DFT (PBE) gives Tl2SnF6 (P-3m1) an E_f of -2.25 eV/atom.